Calculated properties

At the r2SCAN+rVV10//rev-vdW-DF2 level, the reaction Ru(CH2CHCHCH2)(PhEt)* → Ru(CH2CHCHCH)(PhEt)* + H* on Ru(10-15) precovered with 11.8 H per nm² (1.69 nm² cell, PhEt: ethylbenzene) (remark: the same calculation in rev-vdW-DF2 missed its lab check on clean surfaces' barriers; an adsorbate's ring lies on the surface, and has nearly left its metal; the barrier may be too low, as DFT didn't follow the whole path) shows a barrier height from the adsorbed reactant to the transition state of 0.66 eV.